Computed values

freestanding (011)-oriented Hf0.5Zr0.5O2 thin film 8 cation layers thick, cut from the ferroelectric orthorhombic Pca2_1 phase, Ps along c, interleaved Hf and Zr atomic layers, nothing adsorbed / r2SCAN+rVV10 (remark: not checked against measurements; includes the effect of the field from its faces' net charge; it may have no barrier to the lower form; only metastable) / surface excess stress per side of the slab, parallel to the 5.25 Å cell axis (negative if compressive): -2.23 N/m / excess stress per surface transverse to the 5.25 Å cell edge (positive values tensile): 1.83 N/m / unsigned excess shear stress τ per film face along the cell's 5.25 Å side: 2.27 N/m